DFT results

Q: What does r2SCAN on r2SCAN+rVV10 geometries give for a surface Zn atom (bonded to 3 O, and to O of the adsorbate; 1.5 Å below the adsorbate-free surface's top heavy atom) beside reacted H2O2 (split into HO2 (on Zn) and H (on O)) on bare, unpassivated amorphous InGaZnO<sub>4</sub> (coverage 0.86 × 10¹⁴ cm⁻²) (remark: one small patch, and a learned potential made the glass; other products may be lower)?
A: The initial-state Bader charge of Zn (no core hole) is 1.32 e and the Bader atomic charge q(Zn) in the core-hole final state, hole charge counted is 1.91 e.

Task: estimate the r2SCAN on r2SCAN+rVV10 geometries result for a surface Zn atom (bonded to 4 O, and to Cl of the adsorbate; 1.0 Å below the adsorbate-free surface's top heavy atom) beside the adsorbed product of the step O-H* + MoO2Cl2 → O-MoO2Cl* + HCl on hydroxylated wurtzite ZnO(0001), with 5.6 bridging OH per nm² (coverage 0.92 per nm²) (remark: the slab has an unscreened polarization field; the product may have lower forms).
Answer: initial-state Bader charge of Zn (no core hole) 1.30 e and Bader atomic charge q(Zn) in the core-hole final state, hole charge counted 1.87 e